Calculated properties

An O atom (neighbours Ga at 1.85 Å (which has 4 O), Zn at 2.05 Å (5 O), In at 2.16 Å (5 O), Zn at 2.23 Å (4 O)) in InGaZnO<sub>4</sub> in the amorphous state (melt-quench model no. 4, without defects, 1 eV smearing, energy calibration from the experimental ZnO peak position) was studied in r2SCAN with half a core hole (remark: such values missed their lab check; a learned potential made the glass), where its O K-edge onset energy (σ = 0.25 Mb) equals 532.17 eV, its center of mass of the O K-edge XAS spectrum between 528 and 548 eV equals 538.58 eV, its O K-edge NEXAFS peak position (1st of 2) equals 535.3 eV and its position of the 2nd of 2 oxygen K-edge absorption peaks equals 542.5 eV. The etch step (*O)3Zr(OH) + HF(g) + H2O(g) → (*O)3ZrF + H2O(g) + H2O(g) (HF replacing OH, with H2O as the proton's relay; Zr in place of the reacting Si atom) on (101) surface of α-cristobalite SiO<sub>2</sub> with a single-silanol density of 4.9 nm⁻² (cell area 1.63 nm²) was studied in r2SCAN+rVV10, where its dipole moment change Δμ<sub>z</sub> per cell (z pointing out of the surface, after minus before the step, any volatile product removed) equals -0.02 e Å.